| Crystal | Symmetry | Functional | Remark | Result |
|---|---|---|---|---|
| rhombohedral Sc2ZnGeO6 | R3 | DFT (r2SCAN) | signs depend on the cell's orientation | electrons' part of the Pockels coefficient (r13) -0.46 pm/V; electrons' part of the Pockels coefficient (r51) -0.49 pm/V; electrons' part of the Pockels coefficient (r22) -0.03 pm/V; electrons' part of the Pockels coefficient (r11) -0.30 pm/V; electrons' part of the Pockels coefficient (r33) 0.56 pm/V; electrons' part of the Pockels coefficient (r41) 0.00 pm/V |
| orthorhombic SmCsSiS4 | P212121 | r2SCAN and r2SCAN+rVV10 | signs depend on the cell's orientation | electrons' part of the Pockels coefficient (r52) 0.16 pm/V; electrons' part of the Pockels coefficient (r41) 0.16 pm/V; electrons' part of the Pockels coefficient (r63) 0.13 pm/V |
| orthorhombic GeRuS | Pmn21 | DFT (r2SCAN) | signs depend on the cell's orientation | electrons' part of the Pockels coefficient (r33) 3.39 pm/V; electrons' part of the Pockels coefficient (r51) 1.01 pm/V; electrons' part of the Pockels coefficient (r13) 1.28 pm/V; electrons' part of the Pockels coefficient (r23) -0.01 pm/V; electrons' part of the Pockels coefficient (r42) -0.01 pm/V |
| K2Hg3Ge2S8 | C2 | r2SCAN and r2SCAN+rVV10 | signs depend on the cell's orientation | electrons' part of the Pockels coefficient (r61) 2.08 pm/V; electrons' part of the Pockels coefficient (r12) 1.68 pm/V; electrons' part of the Pockels coefficient (r43) -1.34 pm/V; electrons' part of the Pockels coefficient (r63) 0.60 pm/V; electrons' part of the Pockels coefficient (r41) 0.41 pm/V; electrons' part of the Pockels coefficient (r52) 0.40 pm/V |